Simulation summary

| Formula | Case | Method | Remark | Total energy minus the energies of bulk rutile (P42/mnm) and isolated H₂O at 0 K [meV per cation] |
|---|---|---|---|---|
| free-standing (110)-cut membrane of rutile-structured TiO₂ (P42/mnm) comprising 4 cationic layers | 2×1 cell, with 1 H2O taken up on each face per 38 Å² cell | r2SCAN+rVV10 | not checked against measurements; these methods wrongly put other TiO2 phases below rutile | 122.7 |